superlattice of alternating (100) layers of anatase TiO2 and SiO2, 3 and 1 cation planes in turn, stress-free, space group Pmma; DFT (PBEsol) (remark: not checked against measurements); wavenumber of the lowest-lying optic mode at the Brillouin-zone centre (48-atom cell, no LO–TO splitting) 65 cm^-1; highest Γ-point optical phonon frequency (48-atom cell, without LO-TO splitting) 855 cm^-1
Ruddlesden-Popper Sr4Ti3O10 with 2 Pb for Sr in 2 formula units, lowest arrangement found, stress-free, space group P1; DFT (PBEsol) (remark: not checked against measurements); wavenumber of the lowest-lying optic mode at the Brillouin-zone centre (34-atom cell, no LO–TO splitting) 47 cm^-1; highest Γ-point optical phonon frequency (34-atom cell, without LO-TO splitting) 810 cm^-1
8-formula-unit PbTiO3 perovskite supercell with 2 Zr substituted for Ti, SG P4mm, 1 SQS cell, unstressed; DFT (PBEsol) (remark: not checked against measurements; functionals give different forms of the perovskite cell); wavenumber of the lowest-lying optic mode at the Brillouin-zone centre (40-atom cell, no LO–TO splitting) 43 cm^-1; highest Γ-point optical phonon frequency (40-atom cell, without LO-TO splitting) 834 cm^-1
anatase TiO2 with 1 Sc for Ti and 1 P for Ti in 16 formula units, lowest arrangement found, stress-free, space group P1; DFT (PBEsol) (remark: not checked against measurements); wavenumber of the lowest-lying optic mode at the Brillouin-zone centre (48-atom cell, no LO–TO splitting) 43 cm^-1; highest Γ-point optical phonon frequency (48-atom cell, without LO-TO splitting) 1002 cm^-1
rutile cell of 16 TiO2 formula units in which sulfur replaces 1 of the oxygen atoms, stress-free, space group Fmm2; DFT (PBEsol) (remark: not checked against measurements; the rutile cell can't hold a distortion that may lower it); wavenumber of the lowest-lying optic mode at the Brillouin-zone centre (48-atom cell, no LO–TO splitting) 36 cm^-1; highest Γ-point optical phonon frequency (48-atom cell, without LO-TO splitting) 807 cm^-1